First-principles data

With r²SCAN+SOC, we obtain for SnHgCu2S2Te2 (space group Fmm2, No. 42) a density of states N(E) averaged over approximately E_F ± 0.4 eV of 0.139 states/eV per atom. Calculations on CuBe3S4 (space group P-43m, No. 215) with LAK yield a density of states N(E) averaged over approximately E_F ± 0.4 eV of 0.542 states/eV per atom. Calculations on a ruthenium-for-iron substitution (next to 7 Al and 3 Fe) in Al7Fe5La (space group C2, No. 5) (on 1 of 10 sublattice sites) with GGA-PBEsol yield a density of states N(E) averaged over approximately E_F ± 0.4 eV of 0.686 states/eV per atom, a spin polarization near the Fermi level of -15.83 %, a total spin magnetic moment of the cell of 14.47 μB and a largest atomic spin magnetic moment of 2.051 μB. Calculations on a bismuth-for-germanium substitution (next to 6 Hf and 3 Pd) in PdHfGe (space group P31m, No. 157) (on 1 of 9 sublattice sites) with optPBE-vdW yield a density of states N(E) averaged over approximately E_F ± 0.4 eV of 0.369 states/eV per atom. With mTASK, we obtain for a neutral Pu-on-Al antisite in PuAl3 (space group Pm-3m) (32-atom cell) (remark: not the ground state) a density of states N(E) averaged over approximately E_F ± 0.4 eV of 1.095 states/eV per atom, a spin polarization near the Fermi level of 68.91 %, a total spin magnetic moment of the cell of 51.83 μB and a largest atomic spin magnetic moment of 5.856 μB. With GAM, we obtain for a nickel-for-manganese substitution (site 1 of 2) in CoFeMn2N4 (space group I-4, No. 82) (on 1 of 8 sublattice sites) a density of states N(E) averaged over approximately E_F ± 0.4 eV of 0.763 states/eV per atom. Calculations on Ge substituting for Bi (site 1 of 2) in La4Bi3Te (space group I4/mmm) (1 in 12) with MS0 yield a density of states N(E) averaged over approximately E_F ± 0.4 eV of 0.290 states/eV per atom. With GGA-PBEsol, we obtain for a phosphorus-for-nitrogen substitution (site 1 of 3) in Cr2Hf3C2N3 (space group R3m, No. 160) (on 1 of 12 sublattice sites) a density of states N(E) averaged over approximately E_F ± 0.4 eV of 0.454 states/eV per atom, a spin polarization near the Fermi level of 38.37 % and a largest atomic spin magnetic moment of 1.885 μB. With r²SCAN+D3(BJ)-ATM, we obtain for Pt3Hf2Mg2 (space group R-3m, No. 166) a density of states N(E) averaged over approximately E_F ± 0.4 eV of 0.411 states/eV per atom. Calculations on neutral antisite cobalt on the iron sublattice (next to 4 Fe, 4 Mn and 4 Ni) in Ni2CoFe4Mn (space group P2/m, No. 10) (calculated in a cell of 32 atoms) with vdW-DF2 (remark: doubtful) yield a density of states N(E) averaged over approximately E_F ± 0.4 eV of 1.267 states/eV per atom, a spin polarization near the Fermi level of -0.70 %, a total spin magnetic moment of the cell of 30.8 μB and a largest atomic spin magnetic moment of 2.139 μB. Calculations on a neutral vacancy on the barium sublattice (14-fold site) in Ba5Sb3 (space group P63/mcm, No. 193) (calculated in a cell of 32 atoms) with vdW-DF2 yield a density of states N(E) averaged over approximately E_F ± 0.4 eV of 0.335 states/eV per atom. Calculations on neutral antisite calcium on the zinc sublattice in Ga3ZnCa (space group I-4m2, No. 119) (calculated in a cell of 25 atoms) with GGA-PBEsol yield a density of states N(E) averaged over approximately E_F ± 0.4 eV of 0.255 states/eV per atom. Calculations on a gallium-for-aluminum substitution in Al2La3 (space group P4/mbm, No. 127) (25% Ga-doped) with r²SCAN yield a density of states N(E) averaged over approximately E_F ± 0.4 eV of 1.081 states/eV per atom. Calculations on a lithium-for-chromium substitution in rock-salt CrN (space group Fm-3m, No. 225) (on 1 of 16 sublattice sites) with r²SCAN+rVV10 (remark: not the ground state) yield a density of states N(E) averaged over approximately E_F ± 0.4 eV of 0.492 states/eV per atom, a spin polarization near the Fermi level of 83.93 %, a total spin magnetic moment of the cell of 41.86 μB and a largest atomic spin magnetic moment of 2.523 μB. Calculations on BiGaIn6 (space group P4/mmm, No. 123) with r²SCAN yield a density of states N(E) averaged over approximately E_F ± 0.4 eV of 0.444 states/eV per atom. With r²SCAN, we obtain for a zinc-for-silver substitution (next to 8 Ag and 4 Cu) in CuAg4 (space group I4/mmm, No. 139) (on 1 of 20 sublattice sites) a density of states N(E) averaged over approximately E_F ± 0.4 eV of 0.247 states/eV per atom.